Simulation summary

| Compound | Symmetry | Theory | Formation energy [eV per atom] |
|---|---|---|---|
| La2Cu3Si | Pmm2 | SevenNet-l3i5 (machine-learned potential) | -0.39 |